According to SevenNet-l3i5 (machine-learned potential), Sr2TiNbO6 (I4/m) has an enthalpy of formation of -2.96 eV/atom.
At the GGA-PBE level, Cu₂Co(0001) (P-3m1, No. 164) (d_slab = 6.3 Å) shows a vacuum work function of 4.89 eV.